When an O atom (bonded to 1 In, 1 Ga and 1 Zn; to 2 In and 1 Ga without the defect; 3.21 Å from the defect) at interstitial H (charge -1; as a hydroxyl; nearest metals Zn at 2.4 Å, Zn at 2.5 Å, Zn at 2.6 Å, In at 3.1 Å and Ga at 3.3 Å) in InGaZnO4 (amorphous, low density, 5.24 g/cm³) is calculated with HSE06 on r²SCAN geometries (remark: such values missed their lab check; a learned potential made the glass; metals trap two of the electrons, and in HSE06 such forms are almost never as stable as charge +1; includes a lasting rearrangement of the glass), the C_Q(¹⁷O) is 5.35 MHz.